{"formula": "SiC", "sg": "P-6m2, #187", "xc": "LDA", "remark": "doubtful: it includes the strain energy of another functional's geometry", "total-energy difference E − E_R3m [meV atom⁻¹]": 1274}